First-principles data

With r2SCAN+rVV10, we obtain for AuSbS2 (space group P-1) an energy of formation of -0.1 eV/atom.

Calculations on Sr3Cu2O5 (space group Immm) with DFT (r2SCAN) yield an energy of formation of -2.2 eV/atom.